Simulation summary

We ran PBEsol on rescaled r²SCAN geometries on a freestanding [100]-oriented nanowire, 0.48 nm in diameter, of IrAl [Pm-3m, #221] (periodic Al2Ir2 cell of 4 atoms, current parallel to the wire, at 300 K) (remark: not checked against measurements) and found that its ballistic conductance is 2.28 G₀, its ballistic conductance per cross-sectional area is 0.988 ×10¹⁵ S/m², its ratio to the bulk's ballistic conductance per area is 2.88, its ratio to the bulk's conductivity (at the same constant relaxation time) is 2.95 and its share of the ballistic conductance in the majority spin channel is 44 %.

When a freestanding [110]-oriented nanowire, 0.57 nm in diameter, of RhAl [Pm-3m, #221] (periodic Al4Rh4 cell of 8 atoms, current parallel to the wire, at 300 K) is calculated with PBEsol on rescaled r²SCAN geometries (remark: not checked against measurements), the ballistic conductance is 3.53 G₀, the ballistic conductance per cross-sectional area is 1.10 ×10¹⁵ S/m², the ratio to the bulk's ballistic conductance per area is 2.59 and the ratio to the bulk's conductivity (at the same constant relaxation time) is 2.25.

When a freestanding [100]-oriented nanowire, 1.84 nm in diameter, of RuAl [Pm-3m, #221] (periodic Al30Ru30 cell of 60 atoms, current parallel to the wire, at 300 K) is calculated with DFT-r2SCAN (remark: not checked against measurements; magnetic here, unlike the bulk, perhaps spuriously; functionals differ widely on its moments; the k-mesh may miscount a channel), the ballistic conductance (Fermi level shifted by -0.2 eV) is 33.7 G₀, the ballistic conductance (Fermi level shifted by -0.1 eV) is 31.5 G₀, the ballistic conductance (Fermi level shifted by +0.1 eV) is 30.1 G₀ and the ballistic conductance (Fermi level shifted by +0.2 eV) is 29.3 G₀.

We ran PBEsol + non-self-consistent spin-orbit coupling on rescaled r²SCAN geometries on a free-standing 1.26 nm diameter [110] nanowire of WSi2 [I4/mmm] (42 atoms per repeat, as W14Si28, 300 K, current along the wire) (remark: not checked against measurements; functionals differ widely on its moments; its moments gain little, and may vanish with more k-points; the k-mesh may miscount a channel) and found that its ballistic conductance is 2.79 G₀, its ballistic conductance per cross-sectional area is 0.174 ×10¹⁵ S/m², its ratio to the bulk's ballistic conductance per area is 1.32 and its ratio to the bulk's conductivity (at the same constant relaxation time) is 0.236.